First-principles data

Within r²SCAN, the (001) face of MoPd$_2$ (Cmcm, No. 63) (thickness t = 11.1 Å) is found to have a surface energy of 1.91 J/m^2.
Within MACE-MPA-0 (machine-learned potential), the (110) face of Hf$_4$MnRh$_3$ (P4/mmm, No. 123) (thickness t = 11.4 Å) is found to have a surface energy of 1.59 J/m^2.
Within rev-vdW-DF2, the (110) surface of InAu2Sb (P4/mmm) (11.2 Å film) (remark: doubtful: it includes the strain energy of another functional's geometry) is found to have a surface energy of 0.55 J/m^2.
The (11$\bar{2}$0) face of ordered Hf$_{0.5}$Zr$_{0.5}$B$_2$ (P6/mmm, No. 191) (thickness t = 6.3 Å) was studied in r²SCAN, where its surface energy equals 3.61 J/m^2.
Within LDA, the (110) face of ordered PbSe$_{0.5}$Te$_{0.5}$ (P2/m, No. 10) (thickness t = 11.5 Å) (remark: doubtful: it includes the strain energy of another functional's geometry) is found to have a surface energy of 0.51 J/m^2.
The (100) face of Ag$_2$Sn (I4/mmm, No. 139) (thickness t = 7.3 Å) was studied in GGA-PBEsol, where its surface energy equals 0.82 J/m^2.
Within MACE-MPA-0 (machine-learned potential), the (10$\bar{1}$0) face of Ta$_2$Co$_3$Si (P6$_3$/mmc, No. 194) (thickness t = 8.3 Å) is found to have a surface energy of 2.93 J/m^2.
The (110) face of Pd$_3$In$_2$Sb (Cmcm, No. 63) (thickness t = 12.2 Å) was studied in HSE (remark: doubtful: it includes the strain energy of another functional's geometry), where its surface energy equals 0.89 J/m^2.
Within r2SCAN+SOC, the (11$\bar{2}$0) face of InSn$_2$Te$_3$ (P$\bar{3}$m1, No. 164) (thickness t = 6.6 Å) (remark: doubtful: it includes the strain energy of another functional's geometry) is found to have a surface energy of 0.34 J/m^2.
The (010) face of CsHgFCl$_2$ (P2$_1$/m, No. 11) (thickness t = 4.5 Å) was studied in MS-B86bl (remark: doubtful: it includes the strain energy of another functional's geometry), where its surface energy equals -0.02 J/m^2.
Within GGA-PBEsol, the (10$\bar{1}$0) face of MgPtSn (P$\bar{6}$2m, No. 189) (thickness t = 10.7 Å) is found to have a surface energy of 1.27 J/m^2.
The (110) face of Ta$_5$Mo$_4$Ni (P4/mmm, No. 123) (thickness t = 4.5 Å) was studied in HSE (remark: doubtful: it includes the strain energy of another functional's geometry), where its surface energy equals 2.84 J/m^2.
Within r²SCAN, the (110) face of AgIn$_8$ (I4/mmm, No. 139) (thickness t = 13.9 Å) is found to have a surface energy of 0.36 J/m^2.
Within MEAM (force field), the (110) face of Mn$_3$FeNi$_2$ (P4/mmm, No. 123) (thickness t = 4.0 Å) is found to have a surface energy of 1.39 J/m^2.
The (001) face of MgSc$_3$In (Cmcm, No. 63) (thickness t = 9.3 Å) was studied in BEEF-vdW (remark: doubtful: it includes the strain energy of another functional's geometry), where its surface energy equals 1.15 J/m^2.
Within HSE, the (010) surface of SrAu2SiSe4 (I222) (15.4 Å film) is found to have a surface energy of 0.34 J/m^2.